Simulation summary

When Bi2Zr [#62] is calculated with PBEsol, the density of states within about 0.4 eV of the Fermi energy is 0.377 states/eV per atom.

We ran PET-OMat-S (machine-learned potential) on AgIn6Ni4Pd [#10] and found that its frequency of the lowest Γ-point optical mode (negative values denote imaginary frequencies) is 41.38 cm^-1.

When AgCl6MnSnTl [#146] is calculated with MACE-MPA-0 (machine-learned potential), the average volume per atom is 27.7 Å3/atom.

When MgO6V2Zn [#38] (120° spin spiral) is calculated with PBEsol+U, the magnetization M is 0.00 μB per atom.

When Cd8S6SeTe [#6] is calculated with mBJ, the hole effective mass m_h* harmonically averaged over directions is 0.625 m₀.

When LaNi2Pd3 [#191] is calculated with BLYP, the density of states within about 0.2 eV of the Fermi energy is 0.984 states/eV per atom.

We ran EAM (force field) on Al5Pt2Ti [#139] (+2.4% axial strain along [100] at fixed cross-section) and found that its ΔE vs. the undeformed cell is 5.052 meV per atom and its uniaxial tensile stress (negative in compression) is 4.055 GPa.

When HgMg3S6Zn2 [#1] (P1 chemical order, 47% hetero-pairs) is calculated with WC, the theoretical band gap is 2.14 eV.